Simulation summary

single adatom of Al on a one-layer-thick WSe2 sheet by r2SCAN+rVV10 (remark: the program warned about an electronic state) => nearest-neighbor Se distance at the lowest-energy site 2.64 Å, zad − z_top(clean) at the lowest-energy site 1.96 Å, q_Bader at the most stable adsorption site 0.75 e, magnitude of the adatom's Hirshfeld magnetic moment (spin only) at the lowest-energy site 0.17 μB